Simulation summary

| formula | space group | case | functional | remark | energy of formation [eV] |
|---|---|---|---|---|---|
| Cs2TcCl4I2 | I4/mmm | neutral Cs vacancy, 36-atom cell, from the pure elements | HSE06 hybrid DFT | doubtful: it includes the strain energy of another functional's geometry | 4.05 |